## tetragonal ZrSnC2 (P-4m2, No. 115)
PBE results
energy relative to the composition-weighted average of ZrC and SnC in their F-43m forms: 100.9 meV per atom